Simulation summary

| Crystal | Space group | Case | Functional | Remark | Surface formation energy [J/m^2] |
|---|---|---|---|---|---|
| barium iron niobium oxide (Ba3FeNb2O9) | P-3m1 | (3-1-21) slab | r2SCAN meta-GGA | may be polar | 1.15 |
| TiGeSi(130) surface | Cmcm | - | r2SCAN meta-GGA | - | 1.33 |
| copper zinc oxide (Cu6ZnO8) | Fm-3m | (111) slab | r2SCAN meta-GGA | - | 0.75 |
| intermetallic MgCu8(301) surface | I4/mmm | - | r2SCAN meta-GGA | - | 1.41 |
| Zr3TiCu2 | Fd-3m | (111) surface | r2SCAN meta-GGA | - | 1.83 |
| PtTe7Se32(100) surface | P1 | - | r2SCAN+rVV10 | may be polar | 0.17 |
| Nb5Ge3C(11-22) surface | P63/mcm | - | r2SCAN meta-GGA | - | 2.00 |
| rubidium scandium oxide (RbScO2) | P63/mmc | (21-30) slab | r2SCAN meta-GGA | - | 0.73 |